We ran r²SCAN+rVV10 on wurtzite AlN alloyed with Ca and V at 8.33% and 4.17% of the cation sites, respectively (zero external stress, random alloy modelled by one Al₄₂Ca₄V₂N₄₈ SQS, no domain walls) and found that its clamped-ion contribution to the piezoelectric constant e33 is -0.49 C m⁻², its internal-strain contribution to the piezoelectric constant e33 is 2.07 C m⁻² and its clamped-ion elastic stiffness constant c33 is 425 GPa.
When wurtzite AlN alloyed with Ca and Hf at 16.7% and 16.7% of the cation sites, respectively ((0001) film, biaxial strain ε = -2%, one Al₃₂Ca₈Hf₈N₄₈ quasirandom cell, no domain walls) is calculated with r²SCAN+rVV10, the clamped-ion contribution to the piezoelectric constant e33 is -0.61 C m⁻², the internal-strain contribution to the piezoelectric constant e33 is 1.92 C m⁻² and the clamped-ion elastic stiffness constant c33 is 400 GPa.
We ran r²SCAN+rVV10 on Pca2₁ HfO₂ with 6.25% Sc on cation sites, compensated by vacancies on 1.56% of O sites ((001)-oriented film, ε = +3% (biaxial), one Hf₃₀Sc₂O₆₃ special quasirandom structure, monodomain, x1 along the long cell axis, x3 along P referenced to fluorite) and found that its clamped-ion contribution to the piezoelectric constant e33 is 0.51 C m⁻², its internal-strain contribution to the piezoelectric constant e33 is -2.86 C m⁻² and its clamped-ion elastic stiffness constant c33 is 417 GPa.
When wurtzite Al₀.₆₇Sc₀.₃₃N with substitutional Hf (2.08% of cations) and substitutional C (2.08% of anions) (zero external stress, random alloy modelled by one Al₃₁Sc₁₆HfCN₄₇ SQS, no domain walls) is calculated with r²SCAN+rVV10, the clamped-ion contribution to the piezoelectric constant e33 is -0.48 C m⁻², the internal-strain contribution to the piezoelectric constant e33 is 3.23 C m⁻² and the clamped-ion elastic stiffness constant c33 is 359 GPa.
When ZrO₂ in the polar orthorhombic Pca2_1 structure with La replacing 6.25% and Ga replacing 6.25% of the cations, charge-balanced by vacancies on 3.12% of the O sites (cell and ions relaxed to zero stress, single Zr₂₈La₂Ga₂O₆₂ SQS cell, single-domain state, 1 along the long axis, 3 along P measured from the fluorite phase) is calculated with r²SCAN+rVV10 (remark: the polar phase is strongly distorted), the clamped-ion contribution to the piezoelectric constant e33 is 0.44 C m⁻², the internal-strain contribution to the piezoelectric constant e33 is -1.37 C m⁻² and the clamped-ion elastic stiffness constant c33 is 420 GPa.
When wurtzite Al₀.₆₇Sc₀.₃₃N alloyed with Ca and Si at 8.33% and 8.33% of the cation sites, respectively (zero external stress, random alloy modelled by one Al₂₄Sc₁₆Si₄Ca₄N₄₈ SQS, no domain walls) is calculated with r²SCAN+rVV10, the clamped-ion contribution to the piezoelectric constant e33 is -0.52 C m⁻², the internal-strain contribution to the piezoelectric constant e33 is 2.95 C m⁻² and the clamped-ion elastic stiffness constant c33 is 356 GPa.
When polar orthorhombic (Pca21) HfO2 with Er on 6.25% of the cation sites and compensating vacancies on 1.56% of the O sites ((001) film at 0% biaxial strain, one quasi-random Hf30Er2O63 cell, single domain, axis 1 the long one and 3 along the polarization as counted from fluorite) is calculated with r²SCAN+rVV10, the clamped-ion contribution to the piezoelectric constant e33 is 0.58 C m⁻², the internal-strain contribution to the piezoelectric constant e33 is -1.91 C m⁻² and the clamped-ion elastic stiffness constant c33 is 444 GPa.
We ran r²SCAN+rVV10 on Pca2₁ ZrO₂ with 9.38% Cd on cation sites, compensated by vacancies on 4.69% of O sites (cell and ions relaxed to zero stress, single Zr₂₉Cd₃O₆₁ SQS cell, single-domain state, 1 along the long axis, 3 along P measured from the fluorite phase) (remark: the polar phase is strongly distorted) and found that its clamped-ion contribution to the piezoelectric constant e33 is 0.47 C m⁻², its internal-strain contribution to the piezoelectric constant e33 is 0.34 C m⁻² and its clamped-ion elastic stiffness constant c33 is 415 GPa.
We ran r²SCAN+rVV10 on Pca2₁ Hf₀.₅Zr₀.₅O₂ with 18.8% In on cation sites, compensated by vacancies on 4.69% of O sites (cell and ions relaxed to zero stress, single Hf₁₃Zr₁₃In₆O₆₁ SQS cell, single-domain state, 1 along the long axis, 3 along P measured from the fluorite phase) (remark: the polar phase is strongly distorted; a more distorted form of the stress-free polar phase is lower) and found that its clamped-ion contribution to the piezoelectric constant e33 is 0.41 C m⁻², its internal-strain contribution to the piezoelectric constant e33 is -0.85 C m⁻² and its clamped-ion elastic stiffness constant c33 is 420 GPa.
When polar orthorhombic (Pca21) HfO2 with Fe on 18.8% of the cation sites and compensating vacancies on 4.69% of the O sites (stress-free, one quasi-random Hf26Fe6O61 cell, single domain, axis 1 the long one and 3 along the polarization as counted from fluorite) is calculated with r²SCAN+rVV10, the clamped-ion contribution to the piezoelectric constant e33 is 0.54 C m⁻², the internal-strain contribution to the piezoelectric constant e33 is -2.06 C m⁻² and the clamped-ion elastic stiffness constant c33 is 438 GPa.
When B-substituted wurtzite GaN (8.33% cation-site substitution) ((0001) film, biaxial strain ε = +3%, one Ga₄₄B₄N₄₈ quasirandom cell, no domain walls) is calculated with r²SCAN+rVV10, the clamped-ion contribution to the piezoelectric constant e33 is -0.75 C m⁻², the internal-strain contribution to the piezoelectric constant e33 is 1.84 C m⁻² and the clamped-ion elastic stiffness constant c33 is 444 GPa.
We ran r²SCAN+rVV10 on Y,F-codoped polar orthorhombic ZrO₂ (Pca2₁) with Y on 3.12% of cation sites and F on 1.56% of anion sites (cell and ions relaxed to zero stress, single Zr₃₁YO₆₃F SQS cell, single-domain state, 1 along the long axis, 3 along P measured from the fluorite phase) and found that its clamped-ion contribution to the piezoelectric constant e33 is 0.64 C m⁻², its internal-strain contribution to the piezoelectric constant e33 is -2.25 C m⁻² and its clamped-ion elastic stiffness constant c33 is 417 GPa.
When Gd-substituted wurtzite Al₀.₆₇Sc₀.₃₃N (2.08% cation-site substitution) (zero external stress, random alloy modelled by one Al₃₁Sc₁₆GdN₄₈ SQS, no domain walls) is calculated with r²SCAN+rVV10, the clamped-ion contribution to the piezoelectric constant e33 is -0.51 C m⁻², the internal-strain contribution to the piezoelectric constant e33 is 3.04 C m⁻² and the clamped-ion elastic stiffness constant c33 is 359 GPa.
We ran r²SCAN+rVV10 on Pca2₁ Hf₀.₅Zr₀.₅O₂ with 3.12% Ca on cation sites, compensated by vacancies on 1.56% of O sites ((111)-oriented film, ε = +2% (biaxial), one Zr₁₆Hf₁₅CaO₆₃ special quasirandom structure, monodomain, x1 along the long cell axis, x3 along P referenced to fluorite) and found that its clamped-ion contribution to the piezoelectric constant e33 is 0.58 C m⁻², its internal-strain contribution to the piezoelectric constant e33 is -1.78 C m⁻² and its clamped-ion elastic stiffness constant c33 is 414 GPa.
We ran r²SCAN+rVV10 on Pca2₁ Hf₀.₅Zr₀.₅O₂ with 6.25% Gd on cation sites, compensated by vacancies on 1.56% of O sites ((001)-oriented film, ε = +2% (biaxial), one Hf₁₅Zr₁₅Gd₂O₆₃ special quasirandom structure, monodomain, x1 along the long cell axis, x3 along P referenced to fluorite) and found that its clamped-ion contribution to the piezoelectric constant e33 is 0.55 C m⁻², its internal-strain contribution to the piezoelectric constant e33 is -2.62 C m⁻² and its clamped-ion elastic stiffness constant c33 is 408 GPa.
When wurtzite Al0.67Sc0.33N with Lu on 8.33% of the cation sites (stress-free, one quasi-random Al28Sc16Lu4N48 cell, single domain) is calculated with r²SCAN+rVV10, the clamped-ion contribution to the piezoelectric constant e33 is -0.49 C m⁻², the internal-strain contribution to the piezoelectric constant e33 is 3.14 C m⁻² and the clamped-ion elastic stiffness constant c33 is 347 GPa.
When Pca2₁ ZrO₂ with 6.25% In on cation sites, compensated by vacancies on 1.56% of O sites ((111)-oriented film, ε = +2% (biaxial), one Zr₃₀In₂O₆₃ special quasirandom structure, monodomain, x1 along the long cell axis, x3 along P referenced to fluorite) is calculated with r²SCAN+rVV10, the clamped-ion contribution to the piezoelectric constant e33 is 0.58 C m⁻², the internal-strain contribution to the piezoelectric constant e33 is -2.00 C m⁻² and the clamped-ion elastic stiffness constant c33 is 407 GPa.
When Be-substituted wurtzite ZnO (33.3% cation-site substitution) (zero external stress, random alloy modelled by one Zn₃₂Be₁₆O₄₈ SQS, no domain walls) is calculated with r²SCAN+rVV10, the clamped-ion contribution to the piezoelectric constant e33 is -0.63 C m⁻², the internal-strain contribution to the piezoelectric constant e33 is 1.67 C m⁻² and the clamped-ion elastic stiffness constant c33 is 367 GPa.
We ran r²SCAN+rVV10 on polar orthorhombic ZrO₂ with Ce substituting for 6.25% of the cations ((111)-oriented film, ε = 0% (biaxial), one Zr₃₀Ce₂O₆₄ special quasirandom structure, monodomain, x1 along the long cell axis, x3 along P referenced to fluorite) and found that its clamped-ion contribution to the piezoelectric constant e33 is 0.66 C m⁻², its internal-strain contribution to the piezoelectric constant e33 is -2.38 C m⁻² and its clamped-ion elastic stiffness constant c33 is 416 GPa.
We ran r²SCAN+rVV10 on polar orthorhombic (Pca21) HfO2 with W on 6.25% of the cation sites and compensating vacancies on 3.12% of the cation sites (stress-free, one quasi-random Hf29W2O64 cell, single domain, axis 1 the long one and 3 along the polarization as counted from fluorite) and found that its clamped-ion contribution to the piezoelectric constant e33 is 0.58 C m⁻², its internal-strain contribution to the piezoelectric constant e33 is -2.16 C m⁻² and its clamped-ion elastic stiffness constant c33 is 449 GPa.
We ran r²SCAN+rVV10 on polar orthorhombic (Pca21) ZrO2 ((101) film at -1% biaxial strain, single domain, axis 1 the long one and 3 along the polarization as counted from fluorite) and found that its clamped-ion contribution to the piezoelectric constant e33 is 0.66 C m⁻², its internal-strain contribution to the piezoelectric constant e33 is -2.48 C m⁻² and its clamped-ion elastic stiffness constant c33 is 428 GPa.
We ran r²SCAN+rVV10 on wurtzite AlN with Gd on 33.3% of the cation sites ((0001) film at +2% biaxial strain, one quasi-random Al32Gd16N48 cell, single domain) and found that its clamped-ion contribution to the piezoelectric constant e33 is -0.48 C m⁻², its internal-strain contribution to the piezoelectric constant e33 is 2.62 C m⁻² and its clamped-ion elastic stiffness constant c33 is 342 GPa.
We ran r²SCAN+rVV10 on Ga-substituted wurtzite Al₀.₆₇Sc₀.₃₃N (8.33% cation-site substitution) ((0001) film, biaxial strain ε = +2%, one Al₂₈Sc₁₆Ga₄N₄₈ quasirandom cell, no domain walls) and found that its clamped-ion contribution to the piezoelectric constant e33 is -0.40 C m⁻², its internal-strain contribution to the piezoelectric constant e33 is 3.62 C m⁻² and its clamped-ion elastic stiffness constant c33 is 339 GPa.
When wurtzite AlN alloyed with In and Gd at 12.5% and 12.5% of the cation sites, respectively (zero external stress, random alloy modelled by one Al₃₆In₆Gd₆N₄₈ SQS, no domain walls) is calculated with r²SCAN+rVV10, the clamped-ion contribution to the piezoelectric constant e33 is -0.57 C m⁻², the internal-strain contribution to the piezoelectric constant e33 is 2.15 C m⁻² and the clamped-ion elastic stiffness constant c33 is 402 GPa.
When Sc-substituted wurtzite GaN (41.7% cation-site substitution) ((0001) film, biaxial strain ε = +3%, one Ga₂₈Sc₂₀N₄₈ quasirandom cell, no domain walls) is calculated with r²SCAN+rVV10, the clamped-ion contribution to the piezoelectric constant e33 is -0.63 C m⁻², the internal-strain contribution to the piezoelectric constant e33 is 3.99 C m⁻² and the clamped-ion elastic stiffness constant c33 is 310 GPa.
When wurtzite AlN:Mg,Zr (12.5 cation% Mg, 12.5 cation% Zr, substituted only in every second basal plane) (unstrained single-domain Al₃₆Mg₆Zr₆N₄₈ supercell) is calculated with r²SCAN+rVV10, the clamped-ion contribution to the piezoelectric constant e33 is -0.50 C m⁻², the internal-strain contribution to the piezoelectric constant e33 is 2.28 C m⁻² and the clamped-ion elastic stiffness constant c33 is 411 GPa.
We ran r²SCAN+rVV10 on polar orthorhombic Hf₀.₅Zr₀.₅O₂ with Ti substituting for 6.25% of the cations (cell and ions relaxed to zero stress, single Hf₁₅Zr₁₅Ti₂O₆₄ SQS cell, single-domain state, 1 along the long axis, 3 along P measured from the fluorite phase) and found that its clamped-ion contribution to the piezoelectric constant e33 is 0.65 C m⁻², its internal-strain contribution to the piezoelectric constant e33 is -2.45 C m⁻² and its clamped-ion elastic stiffness constant c33 is 440 GPa.
When polar orthorhombic (Pca21) HfO2 with Nd on 6.25% of the cation sites and compensating vacancies on 1.56% of the O sites (stress-free, one quasi-random Hf30Nd2O63 cell, single domain, axis 1 the long one and 3 along the polarization as counted from fluorite) is calculated with r²SCAN+rVV10, the clamped-ion contribution to the piezoelectric constant e33 is 0.58 C m⁻², the internal-strain contribution to the piezoelectric constant e33 is -2.07 C m⁻² and the clamped-ion elastic stiffness constant c33 is 439 GPa.
We ran r²SCAN+rVV10 on Pca2₁ HfO₂ with 6.25% Lu on cation sites, compensated by vacancies on 1.56% of O sites (cell and ions relaxed to zero stress, single Hf₃₀Lu₂O₆₃ SQS cell, single-domain state, 1 along the long axis, 3 along P measured from the fluorite phase) and found that its clamped-ion contribution to the piezoelectric constant e33 is 0.58 C m⁻², its internal-strain contribution to the piezoelectric constant e33 is -1.86 C m⁻² and its clamped-ion elastic stiffness constant c33 is 446 GPa.
We ran r²SCAN+rVV10 on wurtzite AlN alloyed with Mg and W at 25% and 8.33% of the cation sites, respectively (zero external stress, random alloy modelled by one Al₃₂Mg₁₂W₄N₄₈ SQS, no domain walls) and found that its clamped-ion contribution to the piezoelectric constant e33 is -0.44 C m⁻², its internal-strain contribution to the piezoelectric constant e33 is 2.28 C m⁻² and its clamped-ion elastic stiffness constant c33 is 408 GPa.
When wurtzite GaN alloyed with Zn and Hf at 16.7% and 16.7% of the cation sites, respectively ((0001) film, biaxial strain ε = -2%, one Ga₃₂Zn₈Hf₈N₄₈ quasirandom cell, no domain walls) is calculated with r²SCAN+rVV10, the clamped-ion contribution to the piezoelectric constant e33 is -1.01 C m⁻², the internal-strain contribution to the piezoelectric constant e33 is 1.97 C m⁻² and the clamped-ion elastic stiffness constant c33 is 436 GPa.
When Mg-substituted wurtzite ZnO (66.7% cation-site substitution) ((0001) film, biaxial strain ε = +1%, one Mg₃₂Zn₁₆O₄₈ quasirandom cell, no domain walls) is calculated with r²SCAN+rVV10, the clamped-ion contribution to the piezoelectric constant e33 is -0.24 C m⁻², the internal-strain contribution to the piezoelectric constant e33 is 2.17 C m⁻² and the clamped-ion elastic stiffness constant c33 is 256 GPa.